Calculated properties

formula  space group  functional  result
Rb2ZrCl4Br2  I4/mmm  GGA-PBEsol  lowest optical phonon at the zone centre (negative if imaginary) -28.59 cm⁻¹; mean electronic relative permittivity 3.248; long-wavelength refractive index (mean over directions) 1.802; birefringence (extraordinary less ordinary index) 0.055
Ba2Cu2HfSe4S  Cm  MACE-MPA-0 (machine-learned potential)  volume 25 Å³ per atom